Simulation summary

r2SCAN+U and HSE06 predicts that Tl3VF6 (No. 166) has a highest polar longitudinal frequency of 552 cm-1.
HSE06+SOC gives conduction electrons in C2H3KS3 (No. 14) a Seebeck coefficient at 300 K (doping 1e+18 per cm³) of -701 μV/K, a Seebeck coefficient at 300 K (doping 1e+19 per cm³) of -503 μV/K, a Seebeck coefficient at 300 K (doping 1e+20 per cm³) of -305 μV/K and a Seebeck coefficient at 300 K (doping 1e+21 per cm³) of -109 μV/K.
r2SCAN+rVV10 and r2SCAN predicts that SrSn3Se4 (No. 6) (remark: signs depend on the cell's orientation) has a piezoelectric strain coefficient (d11) of -6.5 pC/N, a piezoelectric strain coefficient (d12) of 3.3 pC/N, a piezoelectric strain coefficient (d13) of 6.6 pC/N, a piezoelectric strain coefficient (d15) of -31.2 pC/N, a piezoelectric strain coefficient (d24) of -34.4 pC/N and a piezoelectric strain coefficient (d26) of -2.9 pC/N.
r2SCAN+SOC gives holes in YBr3 (No. 148) a highest power factor over relaxation time (300 K) of 5.5 ×10¹⁰ W/(m K² s), a highest power factor over relaxation time (600 K) of 13 ×10¹⁰ W/(m K² s) and a highest power factor over relaxation time (900 K) of 16 ×10¹⁰ W/(m K² s).